Compound, Symmetry, Case, observed, Functional, Remark, Electron band mass [m_e]
BiCsS2, No. 160, -, -, MN15-L, -, 0.27
KNaSe4Yb2, No. 164, periodic 2/2 multilayer, -, revTPSS, -, 0.51
Ga4N2PSb, No. 82, -, -, DFT (PBEsol), -, 0.06
Ba2MgSe4Sr, No. 10, -, -, BEEF-vdW, doubtful, 0.45
BaOSrTe, No. 28, periodic 2/2 multilayer, -, GAM, -, 0.40
tetragonal silver indium sulfide, -, -, -, hybrid DFT (HSE06), -, 0.16
BrClIn2, No. 123, periodic 1/1 multilayer, -, hybrid DFT (HSE06), -, 0.34
Ga2Te3, I41md, -, "Ga2Te3 (α, cubic, F-43m): electron mass 0.39 m_e", DFT (r2SCAN), -, 0.38